Formula; Case; Theory; Remark; Result
amorphous InGaO_x (In/Ga = 1/5); O atom (bonded to 1 In and 2 Ga at 1.82 to 2.18 Å), defect-free, quenched sample 6; r2SCAN with semicore states; "such values missed their lab check; a learned potential made the glass"; ¹⁷O quadrupolar coupling constant C_Q 5.41 MHz
amorphous In-Ga-Zn-O (In:Ga:Zn = 1:2:1); "O atom (bonded to 2 Ga and 2 Zn; 2.56 Å from the defect) at interstitial H (charge -1; as a hydroxyl; nearest metals Ga at 2.2 Å, Zn at 2.4 Å, Zn at 2.5 Å, Ga at 2.5 Å and Zn at 2.6 Å)"; r²SCAN; "such values missed their lab check; a learned potential made the glass; metals trap two of the electrons, and in HSE06 such forms are almost never as stable as charge +1; includes a lasting rearrangement of the glass"; "¹⁷O quadrupolar coupling constant C_Q 1.90 MHz; η_Q 0.59"
amorphous Ga-Zn oxide (Ga:Zn = 2:1); O atom (bonded to 2 Ga and 1 Zn at 1.79 to 2.01 Å), defect-free, quenched sample 7; LAK on r2SCAN geometries; "such values missed their lab check; a learned potential made the glass"; ¹⁷O quadrupolar coupling constant C_Q -4.17 MHz
amorphous In-Ga-Zn-O (In:Ga:Zn = 2:3:1); "O atom (bonded to 1 In and 2 Ga; 2.65 Å from the defect) at an O vacancy holding one H (charge -1; as H on metal; the missing O was bonded to 1 In and 2 Ga; nearest metals Ga at 1.7 Å, In at 1.8 Å, Ga at 2.1 Å, Ga at 3.0 Å and Ga at 3.5 Å)"; r²SCAN; "such values missed their lab check; a learned potential made the glass; the structure isn't a minimum in HSE06; metals trap two of the electrons, and in HSE06 such forms are almost never as stable as charge +1; includes a lasting rearrangement of the glass"; "¹⁷O quadrupolar coupling constant C_Q 4.96 MHz; η_Q 0.27"
amorphous In-Ga-Zn oxide (In:Ga:Zn = 3:2:1); "O atom (bonded to 2 In and 1 Ga; 3.98 Å from the defect) at interstitial H (charge +1; as a hydroxyl; nearest metals Zn at 2.4 Å, In at 2.5 Å, Zn at 2.5 Å, Ga at 2.6 Å and Zn at 2.7 Å)"; HSE06 on r2SCAN geometries; "such values missed their lab check; a learned potential made the glass"; ¹⁷O quadrupolar coupling constant C_Q 5.91 MHz
amorphous In-Ga-Zn-O (In:Ga:Zn = 1:4:1); "O atom (bonded to 1 In, 1 Ga and 1 Zn; 2.78 Å from the defect) at interstitial H (charge -1; as H on metal; nearest metals Ga at 1.6 Å, Zn at 2.4 Å, Ga at 2.8 Å, Zn at 2.9 Å and Ga at 3.0 Å)"; HSE06 on r2SCAN geometries; "such values missed their lab check; a learned potential made the glass; usually not the lowest form at this charge"; ¹⁷O quadrupolar coupling constant C_Q 5.45 MHz
amorphous Ga2O3; "O atom (bonded to 3 Ga; 3.68 Å from the defect) at an O vacancy holding one H (charge -1; as H on metal; the missing O was bonded to 3 Ga; nearest metals Ga at 1.4 Å, Ga at 1.5 Å, Ga at 2.6 Å, Ga at 2.8 Å and Ga at 3.4 Å)"; HSE06 on r2SCAN geometries; "such values missed their lab check; a learned potential made the glass; the structure isn't a minimum in HSE06; metals trap two of the electrons"; ¹⁷O quadrupolar coupling constant C_Q 4.25 MHz
amorphous In-Ga-Zn-O (In:Ga:Zn = 10:1:1); "O atom (bonded to 3 In; 2.74 Å from the defect) at an O vacancy (charge +2; the missing O was bonded to 4 In; nearest metals In at 2.1 Å, In at 2.4 Å, In at 2.4 Å, In at 2.7 Å and In at 3.6 Å)"; r²SCAN; "such values missed their lab check; a learned potential made the glass"; "¹⁷O quadrupolar coupling constant C_Q 4.06 MHz; η_Q 0.55"
amorphous InZnO_x (In/Zn = 1/2); "O atom (bonded to 2 In and 2 Zn; 2.41 Å from the defect) at interstitial H (charge -1; as H on metal; nearest metals Zn at 1.8 Å, In at 1.9 Å, In at 2.3 Å, Zn at 2.8 Å and Zn at 3.2 Å)"; LAK on r2SCAN geometries; "such values missed their lab check; a learned potential made the glass; usually not the lowest form at this charge; includes a lasting rearrangement of the glass"; ¹⁷O quadrupolar coupling constant C_Q 2.69 MHz
amorphous In-Ga-Zn-O (In:Ga:Zn = 1:3:6); O atom (bonded to 1 Ga and 2 Zn at 1.81 to 1.94 Å), defect-free, quenched sample 7; LAK on r2SCAN geometries; "such values missed their lab check; a learned potential made the glass"; ¹⁷O quadrupolar coupling constant C_Q 4.06 MHz
amorphous In-Ga-Zn oxide (In:Ga:Zn = 5:1:3); "O atom (bonded to 2 In and 2 Zn; 2.73 Å from the defect) at an O vacancy (charge +2; the missing O was bonded to 2 In and 2 Zn; nearest metals In at 2.3 Å, In at 2.5 Å, Zn at 2.5 Å, Zn at 2.7 Å and Zn at 2.8 Å)"; HSE06 on r2SCAN geometries; "such values missed their lab check; a learned potential made the glass; includes a lasting rearrangement of the glass"; ¹⁷O quadrupolar coupling constant C_Q -3.67 MHz
amorphous In2O3 (a-In2O3); "O atom (bonded to 3 In; 3.75 Å from the defect) at an O vacancy holding one H (charge +1; as H on metal; the missing O was bonded to 4 In; nearest metals In at 2.0 Å, In at 2.3 Å, In at 2.4 Å, In at 2.8 Å and In at 4.0 Å)"; HSE06 on r2SCAN geometries; "such values missed their lab check; a learned potential made the glass"; ¹⁷O quadrupolar coupling constant C_Q 5.82 MHz